Calculated properties

We ran HSE on a (100) slab of HfPd5Cu2 in I4/mmm (film 6.0 angstroms in thickness) and found that its near-Fermi-level density of states (DOS, window half-width ≈ 0.2 eV) is 0.263 states/eV per atom.

When MnIr4 in I4/m is calculated with OFR2 (remark: not the ground state), the near-Fermi-level density of states (DOS, window half-width ≈ 0.2 eV) is 0.884 states/eV per atom, the spin polarisation near the Fermi level is 31.64 % and the highest spin moment of any atom is 3.184 μB.

When a (100) slab of Sc5AsTe5 in C2/m (film 6.0 angstroms in thickness) is calculated with SOGGA, the near-Fermi-level density of states (DOS, window half-width ≈ 0.2 eV) is 0.736 states/eV per atom.

We ran HSE on a (100) slab of La5FeAg2 in Pbam (film 9.1 angstroms in thickness) and found that its near-Fermi-level density of states (DOS, window half-width ≈ 0.2 eV) is 0.748 states/eV per atom.